Calculated properties

Calculations on a Ga atom (neighbours O at 1.82, 1.84, 1.86 and 1.87 Å; nearest metal Zn at 2.76 Å; 3.96 Å from the defect) at an O vacancy (charge +2; the missing O was bonded to 2 Ga and 1 Zn; nearest metals Zn at 2.2 Å, Ga at 2.4 Å, Ga at 2.9 Å, Zn at 3.3 Å and Ga at 3.3 Å) in amorphous Ga-Zn oxide (Ga:Zn = 5:1) with LAK on r²SCAN geometries (remark: such values missed their lab check; a learned potential made the glass; includes a lasting rearrangement of the glass) yield a nuclear quadrupole coupling constant C_Q of ⁷¹Ga of 12.2 MHz and an EFG asymmetry parameter η of 0.29. Calculations on a Ga atom (bonded to 4 O; to 5 O without the defect; 3.74 Å from the defect) at an O vacancy (charge +2; the missing O was bonded to 3 In and 1 Ga; nearest metals In at 2.3 Å, In at 2.4 Å, Ga at 2.4 Å, In at 2.5 Å and Ga at 3.7 Å) in amorphous In-Ga-Zn-O (In:Ga:Zn = 3:2:1) with LAK on r²SCAN geometries (remark: such values missed their lab check; a learned potential made the glass) yield a nuclear quadrupole coupling constant C_Q of ⁷¹Ga of -29.2 MHz.